First-principles data

PBEsol predicts that randomly placed Co atoms on Ru sites in Ru (P63/mmc) (12.0 per 100 lattice sites, begun with parallel moments) has a ρ_calc of 12.4 g/cc and a relative volume difference from the pristine crystal with the same number of sites (uncertain by 0.5 percentage points or more) of -2.7 %.
PBEsol gives Si randomly substituted for Co in Co2Si (No. 62) (18% of Co sites or 12.0 defects per 100 total sites, initial magnetic moments parallel) (remark: a cell changed shape, which a film might not allow) a ρ_calc of 6.99 g/cc and a relative volume difference from the pristine crystal with the same number of sites (uncertain by 0.5 percentage points or more) of 4.5 %.
r2SCAN+rVV10 gives monoclinic (P21/c) Hf0.5Zr0.5O2 with Al on 12.5% of the cation sites and Mo on 6.25% of the cation sites (stress-free, one quasi-random Hf13Zr13Al4Mo2O64 cell) a mass density ρ of 7.385 g/cc and an ω_eff of the polar phonons of 317 cm-1.
r2SCAN+rVV10 predicts that polar orthorhombic (Pca21) ZrO2 with N on 3.12% of the anion sites and Cl on 3.12% of the anion sites (stress-free, Zr32O60N2Cl2 cell) has a mass density ρ of 5.974 g/cc and an ω_eff of the polar phonons of 299 cm-1.
rev-vdW-DF2 gives solid Fe(C16H21N) (C16H21N has SMILES CCCCN(Cc1ccc[cH-]1)C[c-]1cccc1) (molecular solid, P21/c, 4 f.u. per primitive cell) a D_calc of 1.408 g/cc and a unique-axis length of 20.366 Å.
r2SCAN+rVV10 gives calcium-doped wurtzite ZnO (50% of cation sites) (relaxed lattice parameters and positions (zero stress), one Zn24Ca24O48 SQS, no configurational averaging) a mass density ρ of 4.103 g/cc, an effective polar-mode frequency perpendicular to the c-axis of 367 cm-1 and an effective IR-active phonon frequency for E ∥ c of 264 cm-1.
rev-vdW-DF2 predicts that solid Cr(C12H18)(CO)3 (C12H18 has SMILES Cc1c(C)c(C)c(C)c(C)c1C) (molecular crystal, space group Pbca, 8 formula units per primitive cell) has a D_calc of 1.472 g/cc, a shortest lattice parameter of 13.165 Å, an intermediate lattice parameter of 13.551 Å, a longest lattice parameter of 15.091 Å and a lowest optical phonon frequency at q = 0 of 24 cm-1.
r2SCAN+rVV10 predicts that polar orthorhombic (Pca21) HfO2 with Al on 6.25% of the cation sites, Gd on 6.25% of the cation sites and compensating vacancies on 3.12% of the O sites (stress-free, one quasi-random Hf28Al2Gd2O62 cell) (remark: the polar phase is strongly distorted) has a mass density ρ of 9.933 g/cc and an ω_eff of the polar phonons of 252 cm-1.